{"compound": "CuPt-ordered In0.5Ga0.5Sb(11-20) surface", "system": "6.7 Å thick film", "method": "r2SCAN+D4", "remark": "doubtful: it includes the strain energy of another functional's geometry", "surface energy [J/m2]": 0.58}
{"compound": "AlSb (aluminum antimonide)", "space_group": "I-4m2, tetragonal", "system": "neutral Va_Al center, 54-atom supercell at +1.6% equibiaxial strain parallel to (001), Al-rich growth conditions", "method": "GGA-PBEsol", "formation energy [eV]": 2.49}
{"compound": "FeSi-type AuBe", "method": "GGA-PBEsol", "formation energy [eV/atom]": -0.21}
{"compound": "Hf3TiC2N2", "space_group": "P4mm", "system": "S substituting for N (next to 2 Hf and 4 Ti), 1 in 8", "method": "r²SCAN", "density of states within about 0.4 eV of the Fermi level [states/eV per atom]": 0.198}
{"compound": "AuTlSe2 (gold thallium selenide)", "space_group": "I-4m2, tetragonal", "method": "r²SCAN", "density of states within about 0.2 eV of the Fermi level [states/eV per atom]": 0.732, "mean Fermi velocity [10⁵ m/s]": 3.958}
{"compound": "Ge3Si3N8", "space_group": "Cc", "system": "neutral N vacancy (site 2 of 8), 28-atom cell, from the pure elements", "method": "MACE-MPA-0 (machine-learned potential)", "formation energy [eV]": 3.81}
{"compound": "Zr4CN3", "space_group": "R-3m, rhombohedral", "method": "GGA-PBE", "lattice constant a [Å]": 3.275, "lattice constant c [Å]": 32.07}
{"compound": "BeFeNiSi (beryllium iron nickel silicide)", "space_group": "F-43m, cubic", "method": "GGA-PBEsol", "remark": "without LO-TO splitting", "highest zone-center phonon [cm-1]": 437}
{"compound": "Ga2S3", "space_group": "R-3c", "system": "(11-20) surface, 12.4 Å film", "method": "PW91", "remark": "doubtful: it includes the strain energy of another functional's geometry", "surface energy [J/m2]": 0.17}
{"compound": "Sc4AlInN6 (scandium aluminum indium nitride)", "space_group": "Pmmn, orthorhombic", "system": "(010) slab, 4.7 Å thick film", "method": "GGA-PBE", "mean distance to the nearest neighbour [Å]": 2.120, "distance between the film's outermost nuclei [Å]": 2.974, "shortest distance between two atoms [Å]": 2.061}
{"compound": "Ge3N4", "space_group": "I-43d", "system": "neutral Ge vacancy, 28-atom cell, Ge-rich", "method": "GGA-PBE", "formation energy [eV]": 7.50}
{"compound": "ZnHg8S3Te6", "space_group": "P31m, trigonal", "method": "r2SCAN0", "remark": "doubtful: it includes the strain energy of another functional's geometry", "energy of mixing from Hg3STe2 and Zn3STe2 in the P3m1 structure [meV/atom]": 12.58}
{"compound": "tetragonal SrTiO3(100) surface", "space_group": "I4/mcm, tetragonal", "system": "5.6 Å thick film", "method": "GGA-PBE", "electron affinity [eV]": 2.35, "expt.": "SrTiO3 (Pm-3m): electron affinity 3.9 eV"}
{"compound": "ordered WS0.5Se1.5", "space_group": "Pmc2_1, orthorhombic", "system": "2D sheet, 2-layer", "method": "HSE06@PBE", "remark": "doubtful", "ionization potential [eV]": 5.50}
{"compound": "Pt2Mo-type VNi2(001) surface", "space_group": "Immm, orthorhombic", "system": "11.3 Å thick film", "method": "r²SCAN", "remark": "doubtful: it includes the strain energy of another functional's geometry", "surface energy [J/m2]": 2.98}
{"compound": "Hf2ZrCN2", "space_group": "P-3m1", "system": "(10-10) surface, 8.4 Å film", "method": "GGA-PBE", "density of states within about 0.2 eV of the Fermi level [states/eV per atom]": 0.317}
{"compound": "ordered K0.5Na0.5I", "space_group": "R-3m, rhombohedral", "system": "Cl_I center, 1 of 14 replaced", "method": "LDA", "remark": "doubtful: it includes the strain energy of another functional's geometry", "substitution energy [eV]": -0.56}
{"compound": "MnFeO2 (manganese iron oxide)", "space_group": "I4_1/amd, tetragonal", "system": "(001) slab, 6.7 Å thick film", "method": "PET-OMat-S (machine-learned potential)", "surface energy [J/m2]": 0.69}
{"compound": "ordered AlSe0.5S0.5", "space_group": "P6_3mc, hexagonal", "system": "2D sheet, 3-layer", "method": "LDA", "remark": "doubtful", "ionization potential [eV]": 5.59}
{"compound": "NaSnN (sodium tin nitride)", "space_group": "P6_3mc, hexagonal", "system": "(11-20) slab, 10.0 Å thick film", "method": "r²SCAN", "electron affinity [eV]": 2.71}
{"compound": "intermetallic Ru3Rh(001) surface", "space_group": "Cmcm, orthorhombic", "system": "4.3 Å thick film", "method": "PET-OMAD-S (machine-learned potential)", "surface energy [J/m2]": 2.43}
{"compound": "HfZrO4", "space_group": "C2/m", "system": "sheet, 1 layer", "method": "HSE06@PBE", "ionization potential [eV]": 9.06}
{"compound": "TaMoS2Se2", "space_group": "P-6m2", "system": "Nb substituting for Ta, 1 in 4", "method": "PBE+D3(BJ)", "remark": "doubtful", "density of states within about 0.4 eV of the Fermi level [states/eV per atom]": 0.389}
{"compound": "intermetallic K2AgBi", "space_group": "Cmcm, orthorhombic", "method": "MACE-MPA-0 (machine-learned potential)", "formation energy [eV/atom]": -0.34}
{"compound": "TaNb2P3 (tantalum niobium phosphide)", "space_group": "Cc, monoclinic", "system": "(010) slab, 14.1 Å thick film", "method": "WC", "remark": "doubtful: it includes the strain energy of another functional's geometry", "surface energy [J/m2]": 2.66}
{"compound": "CrCl3 (chromium chloride)", "space_group": "C2/m, monoclinic", "system": "2D sheet, 2-layer", "method": "rev-vdW-DF2", "magnetic moment [μB/atom]": 0.75}
{"compound": "C11b MoGe2", "method": "r²SCAN", "density of states within about 0.2 eV of the Fermi level [states/eV per atom]": 0.183, "mean Fermi velocity [10⁵ m/s]": 4.027}
{"compound": "CoSbS", "space_group": "P213", "system": "neutral S-on-Sb antisite, 24-atom cell", "method": "r²SCAN", "calculated widest gap near the Fermi level [eV]": 0.557, "calculated gap between filled and empty levels [eV]": 0.000, "expt.": "undoped CoSbS (Pbca): band gap 0.69 eV (thermal gap from high-temperature resistivity, Arrhenius fit of resistivity)"}
{"compound": "KLaNb2O6 (potassium lanthanum niobium oxide)", "space_group": "P4/mmm, tetragonal", "method": "r²SCAN", "density of states within about 0.4 eV of the Fermi level [states/eV per atom]": 0.300}
{"compound": "alpha-Bi2Pd", "method": "r²SCAN", "density of states within about 0.2 eV of the Fermi level [states/eV per atom]": 0.345}
{"compound": "LiCl (lithium chloride)", "space_group": "Immm, orthorhombic", "system": "neutral Li_i center, biaxially strained by +1.6% in the (110) plane, cell of 32 atoms", "method": "GGA-PBEsol", "net spin moment of the cell [μB]": 1, "largest spin moment on one atom [μB]": 0.046}
{"compound": "Al", "space_group": "I4/mmm, tetragonal", "method": "GGA-PBE", "calculated band gap [eV]": 0.00, "expt.": "Al (Fm-3m): band gap 0 eV (a metal, no gap)"}